Computed values

Formula	Symmetry	Case	Theory	Remark	Result
NbSiC2	Pmc21	-	PBEsol+DMFT	-	computed band gap 0.00 eV
Cu3HfTi	P4mm	superlattice, 1/1 stacking	SevenNet-0 (machine-learned potential)	-	bulk modulus 136 GPa
CoNiPt2	Pmmm	superlattice, 2/2 stacking	DFT-r2SCAN	-	density of states within about 0.4 eV of the Fermi level 0.932 states/eV per atom; spin polarisation near the Fermi level -61.15 %; largest spin moment on one atom 2.147 μB
CaPd2SiSn	I4mm	-	HISS	doubtful: it relaxed to a cell whose proportions differ from the given one's by over 8%	density of states within about 0.4 eV of the Fermi level 0.375 states/eV per atom
TaSeS	R-3m	2 + 2 superlattice	r²SCAN+D3(BJ)	-	density of states within about 0.4 eV of the Fermi level 0.477 states/eV per atom
LuKF4	P4/mmm	-	DFT-PBEsol	-	onset of strong absorption (10 per μm) 7.777 eV; reflectance at 589 nm 4.950 %; refractive index at 589 nm 1.572; extinction coefficient at 589 nm 0.000; refractive index at 193 nm 1.782; extinction coefficient at 193 nm 0.016
PbAt2	-	sheet, two layers, parallel, At over a deeper At	TPSS	-	ionization potential 5.79 eV
CoIr3NiPt	Pc	superlattice, 2/2 stacking	DFT-PBEsol	-	density 18.53 g/cm³; mean distance to the nearest neighbour 2.556 Å; lattice constant a 12.77 Å; lattice constant b 5.369 Å; lattice constant c 4.649 Å; β of the conventional cell 90.00 °
CdMgTe2	P-3m1	superlattice, 3/3 stacking	SG4	-	density of states within about 0.4 eV of the Fermi level 0.161 states/eV per atom
CoNbPtRu	Pmmm	-	MACE-MPA-0 (machine-learned potential)	-	volume 14.4 Å³/atom
Bi2Pb2S5	-	2D form, bilayer, 180° twist, S on top of S	DFT-HSE06	doubtful: the run may have ended in a false, metastable or unconverged electronic or spin state	ionization potential 6.51 eV
YLuBiO2	Cmme	2 + 2 superlattice	DFT-r2SCAN	-	formation energy -2.94 eV/atom
CaSSeY	P4/mmm	superlattice, 3/3 stacking	DFT-HSE06	-	computed band gap 0.00 eV
VCoSiGe	Pmm2	1 + 1 superlattice	DFT-HSE06	-	computed band gap 0.00 eV
GeNi2SiTi	I4mm	superlattice, 1/1 stacking	DFT-r2SCAN	-	density 6.639 g/cm³; mean distance to the nearest neighbour 2.353 Å; lattice constant a 3.633 Å; lattice constant c 10.08 Å; mean distance from Si to its 5 nearest neighbours 2.241 Å; mean distance from Ge to its 5 nearest neighbours 2.320 Å
wurtzite magnesium selenide	P6_3mc	-	TASK	-	electron effective mass 0.26 m_e
CsKGa2Pb2	P4mm	-	DFT-PBEsol	-	volume 33.9 Å³/atom
Al2LaO6Y	P4/mmm	superlattice, 1/1 stacking	DFT-PBEsol	-	volume 10.3 Å³/atom
CoHf2Pt	P2_1/m	-	MACE-MPA-0 (machine-learned potential)	-	formation energy -0.78 eV/atom
NiAs-type BaO	P63/mmc	-	rigid-ion Morse (force field)	-	volume 20.9 Å³/atom
CdCsLaS3	Cmcm	-	DFT-r2SCAN	-	median energy of the optical transitions 6.348 eV
Au5Cu5Sn2	P2_1	superlattice, 2/2 stacking	DFT-HSE06	-	density of states within about 0.4 eV of the Fermi level 0.229 states/eV per atom
K2ScInO4	P-3m1	1 + 1 superlattice	DFT-r2SCAN	-	electron effective mass 0.49 m_e
AgBaSb	P6_3/mmc	-	DFT-HSE06	-	formation energy -0.93 eV/atom